First-principles data

According to PBEsol, Si₂GeO₆ [C222, #21] (remark: doubtful: the cell and its end members may not have kept one structure) has a mixing energy relative to SiO₂ and GeO₂ in the P6422 structure of 4.018 meV/atom.